formula	space group	method	energy separation between the two highest valence bands [eV]
lead tin selenide Pb4SnSe5	R-3m	r2SCAN+rVV10	0.69
K3Na3CdCl8	R-3m	r2SCAN+rVV10	0.00
CsAgS	Cmcm	r2SCAN+rVV10	0.59
BaAg2GeSe2S2	Fmm2	r2SCAN+rVV10	1.29